Computed values

At the DFT-r2SCAN level, ScCa₂SbO₆ (C2/m, #12) shows a quadrupole coupling size (Sc) of 5.16 MHz, a highest NQR line (Sc) of 1.08 MHz, a field gradient Vzz (Sb) of -1.03 ×10²¹ V/m², a field gradient's asymmetry (Sb) of 0.55, a quadrupole coupling size (Sb) of 13.5 MHz and a highest NQR line (Sb) of 3.85 MHz.

According to r2SCAN+rVV10, CaCs₄Cl₆ (R-3c, #167) has a quadrupole coupling size (Cl) of 4.09 MHz and a highest NQR line (Cl) of 2.12 MHz.

At the DFT-r2SCAN level, ScSr₂LiB₄O₁₀ (P2₁/c, #14) shows a quadrupole coupling size (Sc) of 11.7 MHz and a highest NQR line (Sc) of 2.44 MHz.

At the r2SCAN+U level, TiAmMnCaO₆ (Pc, #7) shows a quadrupole coupling size (Mn) of 40.9 MHz, a highest NQR line (Mn) of 11.3 MHz, a field gradient Vzz (Ti) of -4.14 ×10²¹ V/m², a field gradient's asymmetry (Ti) of 0.18, a quadrupole coupling size (Ti) of 24.7 MHz and a highest NQR line (Ti) of 5.29 MHz.

According to r2SCAN+rVV10, C₁₄H₁₂ClN₃OS (P-1, #2) has a quadrupole coupling size (S) of 34.1 MHz, a highest NQR line (S) of 19.2 MHz, a field gradient Vzz (Cl) of 34.3 ×10²¹ V/m², a field gradient's asymmetry (Cl) of 0.13, a quadrupole coupling size (Cl) of 67.8 MHz and a highest NQR line (Cl) of 34.0 MHz.

According to r2SCAN+U, RbPu(SO4)2 (P2/c) has a quadrupole coupling size (S) of 5.00 MHz and a highest NQR line (S) of 2.80 MHz.

According to DFT-r2SCAN, CaIrAl2 (Cmcm) has a quadrupole coupling size (Al) of 13.7 MHz and a highest NQR line (Al) of 4.11 MHz.

At the DFT-r2SCAN level, La2MgAlN (P4/mmm) shows a quadrupole coupling size (Mg) of 14.6 MHz, a highest NQR line (Mg) of 4.39 MHz, a field gradient Vzz (Al) of -0.15 ×10²¹ V/m², a field gradient's asymmetry (Al) of 0.00, a quadrupole coupling size (Al) of 0.534 MHz and a highest NQR line (Al) of 0.160 MHz.

According to DFT-r2SCAN, V₉Nb₂Zr (R-3m, #166) has a quadrupole coupling size (Nb) of 29.0 MHz and a highest NQR line (Nb) of 4.84 MHz.

At the DFT-r2SCAN level, CaNa₂Ge₆O₁₄ (C2, #5) shows a quadrupole coupling size (Ca) of 3.51 MHz and a highest NQR line (Ca) of 0.719 MHz.

At the DFT-r2SCAN level, Pd₄CaSb₂ (P4₂/mnm, #136) shows a quadrupole coupling size (Pd) of 42.5 MHz, a highest NQR line (Pd) of 12.6 MHz, a field gradient Vzz (Sb) of 8.56 ×10²¹ V/m², a field gradient's asymmetry (Sb) of 0.94, a quadrupole coupling size (Sb) of 112 MHz and a highest NQR line (Sb) of 30.0 MHz.

According to r2SCAN+U, RbFeBP₂O₉H (P2₁/c, #14) has a quadrupole coupling size (B) of 0.200 MHz and a highest NQR line (B) of 0.105 MHz.

At the r2SCAN+U level, MnHfTaO6 (P42nm) shows a quadrupole coupling size (Hf) of 1536 MHz, a highest NQR line (Hf) of 329 MHz, a field gradient Vzz (Ta) of -25.9 ×10²¹ V/m², a field gradient's asymmetry (Ta) of 0.36, a quadrupole coupling size (Ta) of 1988 MHz and a highest NQR line (Ta) of 420 MHz.

According to r2SCAN+rVV10, BiSb₂Te₄ (R-3m, #166) has a quadrupole coupling size (Sb) of 87.4 MHz and a highest NQR line (Sb) of 26.2 MHz.

According to r2SCAN+U+rVV10, C₄H₂₀MnN₂O₁₀S₂ (P-1, #2) has a quadrupole coupling size (Mn) of 6.25 MHz, a highest NQR line (Mn) of 1.66 MHz, a field gradient Vzz (S) of -21.0 ×10²¹ V/m², a field gradient's asymmetry (S) of 0.02, a quadrupole coupling size (S) of 35.3 MHz and a highest NQR line (S) of 17.6 MHz.

According to r2SCAN+U+rVV10, cesium chromium tribromide (CsCrBr₃) (C2/c, #15) has a quadrupole coupling size (Cr) of 26.5 MHz and a highest NQR line (Cr) of 13.6 MHz.

At the DFT-r2SCAN level, Ni₂HfLa (P4/mmm, #123) shows a quadrupole coupling size (Hf) of 1665 MHz, a highest NQR line (Hf) of 357 MHz, a field gradient Vzz (Ni) of -3.60 ×10²¹ V/m², a field gradient's asymmetry (Ni) of 0.00, a quadrupole coupling size (Ni) of 14.1 MHz and a highest NQR line (Ni) of 7.05 MHz.

According to DFT-r2SCAN, GaZn₂Pd₄Ti (P4/mmm, #123) has a quadrupole coupling size (Pd) of 85.7 MHz, a highest NQR line (Pd) of 25.6 MHz, a field gradient Vzz (Ga) of 1.59 ×10²¹ V/m², a field gradient's asymmetry (Ga) of 0.00, a quadrupole coupling size (Ga) of 6.57 MHz and a highest NQR line (Ga) of 3.28 MHz.

According to r2SCAN+rVV10, InCa₂SrO (P4/mmm, #123) has a quadrupole coupling size (Ca) of 3.77 MHz, a highest NQR line (Ca) of 0.804 MHz, a field gradient Vzz (In) of -7.74 ×10²¹ V/m², a field gradient's asymmetry (In) of 0.00, a quadrupole coupling size (In) of 145 MHz and a highest NQR line (In) of 24.1 MHz.

According to r2SCAN+rVV10, BiIn₂ (I4/mmm, #139) has a quadrupole coupling size (Bi) of 198 MHz and a highest NQR line (Bi) of 32.9 MHz.

At the r2SCAN+U level, Ra2MnWO6 (Fm-3m) shows a quadrupole coupling size (O) of 1.75 MHz and a highest NQR line (O) of 0.525 MHz.

According to r2SCAN+U, InCoTeO₆ (P312, #149) has a quadrupole coupling size (In) of 51.0 MHz, a highest NQR line (In) of 8.50 MHz, a field gradient Vzz (Te) of 4.41 ×10²¹ V/m², a field gradient's asymmetry (Te) of 0.00, a field gradient Vzz (O) of -12.4 ×10²¹ V/m² and a field gradient's asymmetry (O) of 0.51.

At the DFT-r2SCAN level, Mg3NiPd2 (P4/mmm) shows a quadrupole coupling size (Pd) of 24.9 MHz and a highest NQR line (Pd) of 7.46 MHz.

At the DFT-r2SCAN level, Pd₅GeAs (P4/mmm, #123) shows a quadrupole coupling size (As) of 1.17 MHz and a highest NQR line (As) of 0.585 MHz.